First-principles data

Formula  System  Functional  Remark  Distance from the C atom to its nearest neighbour, Mg (charge -3) [Å]
rutile magnesium fluoride  C in an interstitial position  r2SCAN meta-GGA  the guest may have taken a host atom's site  2.10